rVV10 predicts that α-oxygen (O) (-4.5% biaxial strain parallel to (100)) has a calculated Eg of 0.9 eV. HSE predicts that BaMg2AsBi (space group Cm) (Cm-ordered, unlike-pair fraction 61%) has an E_form of -0.9 eV per atom. rev-vdW-DF2 predicts that HfTi2Se6 (space group P-31c) has a mean density of states in a window of roughly ±0.4 eV centred on EF of 0.353 states/eV per atom and a total energy minus that of the P-31m configuration in which 67% of pairs are unlike of -0.309 meV/atom. TM predicts that diindium selenide (space group Fmm2) (P = 6 GPa) has a mean density of states in a window of roughly ±0.2 eV centred on EF of 0.284 states/eV per atom and a Fermi velocity averaged over the Fermi surface of 11.21 10⁵ m/s. r²SCAN gives Sr3Mg2Ag2Bi4 (space group P-3m1) (-1.2% biaxial strain parallel to (0001)) a strain perpendicular to the (0001) plane of 0.827 %. r2SCAN+rVV10 predicts that body-centered cubic columbium (-0.8% biaxial strain parallel to (110)) has a mean density of states in a window of roughly ±0.2 eV centred on EF of 1.459 states/eV per atom, a Fermi velocity averaged over the Fermi surface of 5.824 10⁵ m/s, a total energy per atom referenced to zero strain of 1.369 meV/atom and an avg. in-plane stress (+ = tension) of -1.383 GPa. r²SCAN predicts that Co2Ga2Sn (space group P-3m1) has an elastic modulus C33 of 293.9 GPa, an elastic modulus C44 of 53.23 GPa, a νH of 0.305, a polycrystalline P-wave velocity of 5.231 km/s, a S-wave velocity of the polycrystalline material of 2.768 km/s and a θD from the mean sound velocity of 375.5 K. PBEsol+SOC predicts that Fe3Ir (space group P4/mmm) (+1.2% biaxial strain parallel to (001)) has a mean density of states in a window of roughly ±0.2 eV centred on EF of 0.775 states/eV per atom, a maximum site-projected spin moment of 2.695 μB and a max. abs. orbital moment on a single atom of 0.102 μB.